orthorhombic lanthanum gallate [Pnma] / r²SCAN / crystal cohesive energy 6.00 eV/atom
bertrandite (Be₄Si₂O₉H₂) / r2SCAN+rVV10 / crystal cohesive energy 5.97 eV/atom